DFT results

Task: estimate the r²SCAN result for CuMg in No. 221.
Answer: formation energy -0.1 eV/atom

Q: What does r²SCAN give for AuBa2P in No. 11?
A: The formation energy is -1.1 eV/atom.

Q: What does r²SCAN give for FeV3Ta2 in No. 194?
A: The formation energy is -0.1 eV/atom.

Task: estimate the GGA-PBE result for Hf3Gd2O9 in No. 1.
Answer: formation energy -3.4 eV/atom

Q: What does r2SCAN+rVV10 give for Cu2Ag2O3 in No. 141?
A: The formation energy is -0.5 eV/atom.

Q: What does GGA-PBE give for manganese(III) chloride in No. 70?
A: The formation energy is -1.0 eV/atom.

Task: estimate the HSE06 result for Al2ZnSe2S2 in No. 5.
Answer: formation energy -1.1 eV/atom

Task: estimate the r²SCAN result for AlErN2 in No. 166.
Answer: formation energy -1.5 eV/atom

Q: What does r²SCAN give for ordered Ga0.8Al0.2As in No. 119?
A: The formation energy is -0.5 eV/atom.

Task: estimate the r2SCAN+rVV10 result for CaMgP2Se6 in R3.
Answer: formation energy -0.9 eV/atom

Task: estimate the r²SCAN result for Ga7Ni2Ce in No. 63.
Answer: formation energy -0.4 eV/atom

Task: estimate the r²SCAN result for AuLi2F6 in No. 12.
Answer: formation energy -2.0 eV/atom

Task: estimate the r²SCAN result for Al5Cu3Y4 in No. 10.
Answer: formation energy -0.5 eV/atom

Q: What does r²SCAN give for K2PbMnSe4 in I-42m?
A: The formation energy is -0.9 eV/atom.

Task: estimate the optB86b-vdW result for CdNH3I2 in No. 8.
Answer: formation energy -0.5 eV/atom

Task: estimate the r2SCAN+U result for Fe2LiSbO6 in No. 34.
Answer: formation energy -1.8 eV/atom